Calculated properties

Compound & Space group & Functional & Excess of the least direct gap over the band gap by DD-r2SCANH [eV] \\
\hline
Mg$_2$HgCd$_2$Se$_5$ & I-4m2, tetragonal & DD-r2SCANH with spin-orbit coupling & 0.00 \\
YInSe3 & R3m & DD-r2SCANH with spin-orbit coupling & 0.00 \\
CsLuCdTe3 & Cmcm & DD-r2SCANH with spin-orbit coupling & 0.08 \\
K$_2$GeSe$_3$ & P-1, triclinic & DD-r2SCANH with spin-orbit coupling & 0.14 \\